First-principles data

Crystal  Symmetry  Functional  V/N [Å³ per atom]
CdMnSe2  Pm, monoclinic  PBEsol  25.8